First-principles data

1. CaSbO2Cl (space group Cmcm): G₀W₀@r2SCAN (remark: or more) G0W0 hole effective mass along the heaviest direction 50 m_e